| Compound | Space group | System | Functional | Remark | Result |
|---|---|---|---|---|---|
| tetragonal CaCsP | P4/nmm, tetragonal | - | AM05 | - | calculated max. energy gap near E_F 1.694 eV; calculated energy separation between the highest filled and lowest empty states 1.694 eV |
| tetragonal Br6Cs2FeNa | I4/mmm, tetragonal | neutral interstitial He atom (He_i), 30-atom supercell | HSE06 | not the ground state | calculated max. energy gap near E_F 2.305 eV; calculated energy separation between the highest filled and lowest empty states 2.305 eV; total spin magnetic moment of the cell 15 μB; largest on-site spin moment 4.120 μB |
| monoclinic Ni5Pt3 | C2/m, monoclinic | Fe incorporated on the Ni sublattice (Fe_Ni) (next to 9 Ni and 3 Pt), sublattice concentration 1/15 | r²SCAN | - | near-Fermi-level density of states (DOS, window half-width ≈ 0.4 eV) 0.895 states/eV per atom; spin polarization near the Fermi level -55.75 %; total spin magnetic moment of the cell 17.25 μB; largest on-site spin moment 3.288 μB |
| tetragonal ordered CaPd2Ge1.5Si0.5 | P-4m2, tetragonal | - | r2SCAN+SOC | - | near-Fermi-level density of states (DOS, window half-width ≈ 0.4 eV) 0.431 states/eV per atom |
| Ni3In | P63/mmc | (10-10) surface, 4.6 Å film | PBEsol | - | E_vac − E_F 4.5 eV |
| monoclinic Au3CaSn3 | P21/m, monoclinic | (010)-oriented surface, film thickness 7.0 Å | vdW-DF2 | - | E_vac − E_F 4.3 eV |
| CoPd2Ni | P-6m2 | Au substituting for Ni, 1 in 9 | SevenNet-l3i5 (machine-learned potential) | - | energy of substitution -0.6 eV |
| In3Al2P3Sb2 | R3m | (11-20) surface, 4.2 Å film | HSE06 | - | calculated direct gap E_g,dir 2.352 eV |
| cubic BiIrSc | F-43m, cubic | neutral Ir vacancy (V_Ir), 24-atom host supercell, chemical potentials taken from the elemental phases | MS0 | doubtful: it includes the strain energy of another functional's geometry | formation energy 0.9 eV |
| orthorhombic OTi2Zn | Cmcm, orthorhombic | (001)-oriented surface, film thickness 6.2 Å | LDA | - | E_vac − E_F 3.9 eV |
| tetragonal GeNbSc | P4/nmm, tetragonal | (001)-oriented surface, film thickness 22.1 Å | AM05 | - | specific surface energy 1.2 J m⁻² |
| monoclinic As2InSr2 | Cc, monoclinic | neutral In vacancy (V_In), 30-atom supercell | HSE06 | - | near-Fermi-level density of states (DOS, window half-width ≈ 0.4 eV) 0.144 states/eV per atom |
| orthorhombic NiScSn | Pnma, orthorhombic | (100)-oriented surface, film thickness 13.2 Å | HSE06 | doubtful: it includes the strain energy of another functional's geometry | specific surface energy 1.7 J m⁻² |
| monoclinic MgS2SeZn2 | Cm, monoclinic | As incorporated on the S sublattice (As_S) (next to 1 Mg and 3 Zn), sublattice concentration 1/12 | LDA | - | total spin magnetic moment of the cell 1 μB; largest on-site spin moment 0.473 μB |
| monoclinic Al7CaCu2Y2 | C2/m, monoclinic | - | HSEsol | - | near-Fermi-level density of states (DOS, window half-width ≈ 0.4 eV) 0.324 states/eV per atom |
| ReTe2 | - | sheet | HSE06 | - | length of lattice vector a 7.005 Å; unit-cell edge length b 7.142 Å; thickness t measured between outermost atomic centres 4.114 Å |
| monoclinic BN2Sc | C2/m, monoclinic | (001)-oriented surface, film thickness 14.6 Å | r2SCAN+rVV10 | doubtful: it includes the strain energy of another functional's geometry | specific surface energy 0.9 J m⁻² |
| rhombohedral F6HgMn | R-3, rhombohedral | neutral Hg vacancy (V_Hg), 32-atom host supercell, chemical potentials taken from the elemental phases | MS-PBEl | doubtful: it includes the strain energy of another functional's geometry | formation energy 5.0 eV |
| 1T-S2Ta | - | Cr incorporated on the Ta sublattice (Cr_Ta), sublattice concentration 1/9 | BLYP+SOC | - | near-Fermi-level density of states (DOS, window half-width ≈ 0.4 eV) 0.455 states/eV per atom; total spin magnetic moment of the cell 2.286 μB; largest on-site spin moment 2.351 μB; maximum magnitude of the site-projected orbital moment 0.004 μB |
| monoclinic Bi2I2STe | Pm, monoclinic | - | r2SCAN+D3(BJ) | - | electron band mass 0.29 m_e |
| tetragonal Ir3Rh | I4/mmm, tetragonal | (100)-oriented surface, film thickness 5.7 Å | HSE06 | - | E_vac − E_F 5.3 eV |
| orthorhombic N6NbTi3Zr2 | Pmm2, orthorhombic | neutral N vacancy (V_N) (site 6 of 6), 48-atom host supercell, chemical potentials taken from the elemental phases | HSE06 | doubtful: it includes the strain energy of another functional's geometry | formation energy 2.3 eV |
| trigonal CoNi2Si4V2 | P3m1, trigonal | - | r²SCAN | - | formation energy per atom -0.2 eV per atom |
| trigonal PtRhSr6 | P-31c, trigonal | - | r²SCAN | - | length of lattice vector a 7.366 Å; cell length c 14.19 Å |
| Rb2NaP | P63/mmc | (10-10) surface, 9.1 Å film | HSE06 | - | E_vac − E_CBM 2.0 eV |
| tetragonal Cd2InLiTe4 | I-42m, tetragonal | Si incorporated on the In sublattice (Si_In), sublattice concentration 1/4 | r²SCAN | doubtful: the moment doesn't fit the electron count, so bands are partly filled on this k-mesh | total spin magnetic moment of the cell 0.502 μB; largest on-site spin moment 0.090 μB |
| scheelite-type EuMoO4 | - | - | PBEsol | - | mean atomic volume 13 Å³/atom |
| In2GaP2As | Pm | neutral Ga vacancy (next to 1 As and 3 P), 24-atom cell | r²SCAN | - | calculated max. energy gap near E_F 0.786 eV; calculated energy separation between the highest filled and lowest empty states 0.000 eV |
| Ag4Al3 | - | film with its surfaces parallel to the (100) planes, ~11 Å thick ({211} of the parent cubic lattice), outermost Ag replaced by Hg | N12 | - | E_vac − E_F 4.2 eV |
| Pt3NiO8 | R-3m | sheet, 2 layers | r2SCAN+rVV10 | - | average nearest-neighbor distance 1.947 Å; thickness t measured between outermost atomic centres 6.272 Å; average interlayer spacing 4.293 Å |
| SrSi2-type BaSi2 | - | neutral interstitial Ag atom (Ag_i), 48-atom supercell | r²SCAN | - | displacement d_max of the most displaced host atom 1.786 Å |
| PdSn | Pnma | - | HSE06 | - | near-Fermi-level density of states (DOS, window half-width ≈ 0.2 eV) 0.198 states/eV per atom |